compound & symmetry & case & method & remark & result \\
\hline
orthorhombic SnMgPAs & I2_12_12_1, #24 & - & PET-MAD-S 1.6 (machine-learned potential) & - & mean atomic volume 26.5 Å3/atom \\
CsRbBi2S4 & C2 & - & DFT-PBEsol & - & K_0 15 GPa \\
rhombohedral MgBa4Te5 & R-3m, #166 & - & mBEEF & - & conduction-band effective mass 0.44 mₑ \\
Ba2Zn2SiGe & P-6m2 & - & MACE-MPA-0 (machine-learned potential) & - & shear modulus (VRH average) 24.72 GPa; aggregate Young's modulus Y (VRH) 62.15 GPa; second-order elastic constant C11 85.66 GPa; second-order elastic constant C12 28.68 GPa; second-order elastic constant C13 25.31 GPa; second-order elastic constant C33 60.28 GPa \\
Na2Sc2S3Te & C2 & on the lattice of Na2Al2S3Te & DFT-PBEsol & without LO-TO splitting & maximum zone-center phonon frequency (no LO-TO splitting) 392 cm⁻¹ \\
orthorhombic Zn2AuCa2 & Immm, #71 & - & PET-OMat-S (machine-learned potential) & - & formation energy per atom -0.48 eV per atom \\
monoclinic InSeS & P2_1/c, #14 & - & hybrid DFT (HSE06) & - & calculated bandgap energy 2.14 eV \\
tetragonal In3SbSe2 & I4/mmm, #139 & +2.4% [110] uniaxial strain, lateral dimensions fixed & DFT (r2SCAN) & without LO-TO splitting & maximum zone-center phonon frequency (no LO-TO splitting) 154 cm⁻¹ \\
cubic RuKCs2H6 & Fm-3m, #225 & - & DFT (LDA) & - & mean atomic volume 16.2 Å3/atom \\
orthorhombic NbHf2N & Cmmm, #65 & - & r2SCAN+SOC & - & mean atomic volume 16.4 Å3/atom \\
HfMoGe & Pnma & -0.5% biaxial strain in the (010) plane & SevenNet-0 (machine-learned potential) & - & E_strained − E_unstrained 0.231 meV atom⁻¹; avg. in-plane stress (+ = tension) -0.418 GPa \\
Ta5MoSi2 & P-4m2 & - & DFT-PBEsol & - & mean atomic volume 15.9 Å3/atom \\